DFT results

ScInAlN₃ in P3m1, No. 156; PET-OMAD-S (machine-learned potential); elastic constant C44 103.7 GPa; Poisson's ratio (Hill average) 0.260; longitudinal speed of sound in a polycrystal 7.899 km/s; transverse speed of sound in a polycrystal 4.502 km/s; elastic Debye temperature 676.9 K
Y₂Sc₃N₅ in C2/m, No. 12, neutral Sc self-interstitial (Scᵢ), 30-site supercell; DFT-PBEsol; largest shift of a host atom 1.913 Å
C2As2Te in P-3m1, sheet, 1 layer; PBE+D3(BJ); work function 4.6 eV
Cu₅Ag₃ in I4/mmm, No. 139; DFT-PBEsol; bulk modulus 144 GPa